Computed values

At the hybrid DFT (HSE06) level, missing O atom with N added, near the boundary of amorphous SiO₂ on amorphous InGaZnO₄ (model 2) (a-InGaZnO₄ side of interface 1, d = 3.2 Å) (remark: one site in one model; a nearby site is lower; a lower state of another sort isn't counted; a lower structure may be missing; not checked against measurements) shows an energy required to remove the N atom to a free atom, with the Fermi level at the VBM of amorphous InGaZnO₄ of 1.19 eV and a binding energy E_b referenced to an isolated N atom, positive for a bound state, for the Fermi level at the middle of the amorphous InGaZnO₄ band gap of 2.65 eV.

According to hybrid DFT (HSE06), N-decorated O vacancy near the interface of amorphous Al₂O₃ on amorphous InGaZnO₄ (a-InGaZnO₄ side of interface 1, d = 6.4 Å) (remark: one site in one model; the defect moves or rebonds away from this site; a lower structure may be missing; the passivant doesn't stay bonded at the defect; includes a wider rearrangement of the stack; not checked against measurements) has an energy required to remove the N atom to a free atom, with the Fermi level at the VBM of amorphous InGaZnO₄ of 5.57 eV.

At the HISS level, N-decorated O vacancy near the interface of amorphous HfO₂ on amorphous In₃GaZn₂O₈ (a-In₃GaZn₂O₈ side of interface 1, d = 6.4 Å) (remark: one site in one model; a lower structure may be missing; includes a wider rearrangement of the stack; not checked against measurements) shows a nitrogen binding energy (positive when bound, relative to the free atom) for a charge-conserving reaction at q = +2 of 1.43 eV, an energy required to remove the N atom to a free atom, with the Fermi level at the VBM of amorphous In₃GaZn₂O₈ of 3.00 eV and a binding energy E_b referenced to an isolated N atom, positive for a bound state, for the Fermi level at the middle of the amorphous In₃GaZn₂O₈ band gap of 1.43 eV.

At the DFT (r2SCAN) level, N-decorated O vacancy near the interface of amorphous HfO₂ on amorphous InGa₃Zn₂O₈ (a-HfO₂ side of interface 1, d = 1.0 Å) (remark: one site in one model; includes a wider rearrangement of the stack; not checked against measurements) shows a nitrogen binding energy (positive when bound, relative to the free atom) for a charge-conserving reaction at q = +1 of 4.49 eV.